DFT results

ordered In0.25Al0.75P (P-43m, no. 215), Re at the In position, an ordered alloy
functional: DD-RSH-CAM
r_min(Re–P), charge state q = -1: 2.32 Å
distance of the Re atom from the lattice site, charge -1: 0.07 Å